Computed values

* SnAlLi5Ag in R3m, point defect Pb_Ag, substitution level 1/4: GGA-PBEsol DOS within ~0.4 eV of EF 0.310 states/eV per atom